Simulation summary

Task: estimate the r2SCAN+rVV10 result for Gd2Li2Sb2Se9 (space group Pbam, No. 55).
Answer: rigidity modulus 17 GPa and Young's modulus E 44 GPa

Task: estimate the r2SCAN, of the electrons alone, at long wavelengths result for ZnSb2O4 (space group P42/mbc).
Answer: double refraction 0.070 and refractive index n 2.122

Task: estimate the r2SCAN+rVV10 result for CuAu2AsSe4 (space group I-4).
Answer: formation energy 0.0 eV/atom

Task: estimate the r2SCAN result for the (112) surface of ZrPd6Bi (space group P4/mmm).
Answer: workfunction 4.6 eV

Task: estimate the r2SCAN result for AsCrPd5 (space group P4/mmm, No. 123).
Answer: maximum local magnetic moment 3.54 μ_B, saturation magnetisation μ_0M_s 0.00 T, magnitude of the spin polarization at the Fermi level 0.00 % and energy by which FM order is favored over the best competing order -43 meV per magnetic atom

Task: estimate the r2SCAN result for a (001)-oriented surface of Al4Fe3Mn (space group P4/mmm, No. 123).
Answer: surface energy γ 2.3 J m-2

Q: What does HSE06 give for HgInSbTe (space group R3m, No. 160)?
A: The calculated energy gap is 0.2 eV.

Q: What does r2SCAN give for O9Ru2Sr4 (space group P321, No. 150)?
A: The maximum local magnetic moment is 1.42 μ_B and the saturation magnetisation μ_0M_s is 0.00 T.

Task: estimate the r2SCAN result for Nb5Si3N (space group P63/mcm).
Answer: net magnetization 0.0 μ_B/atom

Q: What does r2SCAN give for interstitial B in Hf12ZrN7 (space group R-3)?
A: The B–host binding energy for a single guest atom is 1.88 eV, the volume change on inserting one B atom is 5.7 Å^3 and the net cell magnetic moment change ΔM for one added B atom is 0.00 μ_B.

Task: estimate the r2SCAN+rVV10 result for InLu2 (space group P63/mmc, No. 194).
Answer: ρ_calc 10.07 g/cc, ΔE vs. competing phases -13 meV per atom, cohesion energy 4.37 eV/atom and density of states at the Fermi level 0.93 per eV per atom

Task: estimate the r2SCAN result for a (11-21)-oriented surface of CoSnU (space group P-62m, No. 189) (remark: on the UCo side of (11−21), with the saddle 0.18 eV below the gas).
Answer: ΔE‡_diss from NH3(g) (r²SCAN) 0.00 eV

Task: estimate the HSE06 result for RbKCO3 (space group C2/c).
Answer: mean atomic volume 17 Å³/atom

Q: What does r2SCAN+U give for O6V2Zn (space group C2/c, No. 15)?
A: The rigidity modulus is 29 GPa and the Young's modulus E is 77 GPa.

Q: What does band alignment in G0W0 (on r2SCAN's bands) give for a (0001)-oriented surface of Ga2HgS2 (space group R-3m, No. 166)?
A: The G₀W₀ ionisation potential (IP) is 6.47 eV, the depth of the G0W0 quasiparticle conduction band edge below the vacuum level is 4.02 eV, the G0W0 valence band offset (hole barrier) from GaAs at the most stable surface is 0.74 eV, the lower of the electron and hole barriers from GaAs (G0W0) is 0.14 eV and the E_CBM − E_CBM(GaAs) for the most stable facet in G₀W₀ is 0.14 eV.

Task: estimate the r2SCAN result for the (101) surface of TeSO5 (space group P-1).
Answer: valence band maximum below the vacuum level 8.1 eV

Task: estimate the DD-r2SCANH with spin-orbit coupling result for Mg2GeSiN4 (space group Pmn21).
Answer: calculated energy gap 4.9 eV

Task: estimate the r2SCAN result for PtW (space group P4/mmm, No. 123).
Answer: formation energy -0.2 eV/atom

Measurements on GaPtU (P-62m) find a saturation moment per atom of 0.4 μB (Fe2P type, polycrystal, 4.2 K, spontaneous moment).
Task: estimate the r2SCAN result for GaPtU (space group P-62m, No. 189).
Answer: net magnetization 0.0 μ_B/atom

Q: What does r2SCAN+rVV10 give for a (102)-oriented surface of FeSiZr (space group Pnma, No. 62)?
A: The surface energy γ is 2.7 J m-2.

Task: estimate the the study of a defect in HSE06 (with r2SCAN's lattice and size correction) result for Ge on Mg's site in Mg3ZnO4 (space group Pm-3m).
Answer: donor level below the CBM (HSE06) 1.16 eV and HSE06-calculated depth ΔE of the deepest defect level from the closer of Ec and Ev 1.16 eV

Task: estimate the r2SCAN+rVV10 result for Rb2Li2ZrSe4 (space group C222).
Answer: net magnetization 0.0 μ_B/atom

Task: estimate the vdW-DF3-opt2 result for a (001)-oriented surface of CY3 (space group Immm, No. 71).
Answer: workfunction 3.2 eV

Experimentally, Al3Gd3O12Sc2 (garnet, Ia-3d) has a bulk modulus of 191.6 GPa.
Q: What does r2SCAN give for Al3Gd3O12Sc2 (space group P1, No. 1)?
A: The bulk modulus B0 is 199 GPa.

Q: What does r2SCAN give for YMg2Pt (space group Cmcm)?
A: The formation energy is -0.8 eV/atom.

Task: estimate the r2SCAN result for Hg3Zr5 (space group I4/mcm, No. 140).
Answer: rigidity modulus 46 GPa and Young's modulus E 122 GPa

Task: estimate the r2SCAN+U result for Co2O7Rb6 (space group P21/c, No. 14) (remark: with most of the surface rearranged).
Answer: elongation of the crystal's equilibrium form 1.032, flatness of the crystal's equilibrium form 1.35, surface area fraction of the dominant form on the equilibrium crystal shape 30 %, Wulff-averaged surface energy 0.38 J m-2, formation energy E_f of 5 nm NPs -1.359 eV/atom and sphericity (Wulff construction) 0.91

Q: What does HSE06 give for Hg3BeS4 (space group I-42m)?
A: The calculated direct band gap is 1.38 eV.

Task: estimate the r2SCAN result for a (001)-oriented surface of AlLi2Mg6 (space group C2/m, No. 12).
Answer: surface energy γ 0.7 J m-2

Q: What does HSE06 give for Mg7O16V9 (space group P-1, No. 2)?
A: The calculated direct band gap is 2.92 eV and the ρ_calc is 4.76 g/cc.

Q: What does HSE06 give for Al8CrIn3Sb12 (space group P1, No. 1)?
A: The calculated energy gap is 0.0 eV.

Task: estimate the r2SCAN result for TbNbO4 (space group C2/c).
Answer: formation energy -3.5 eV/atom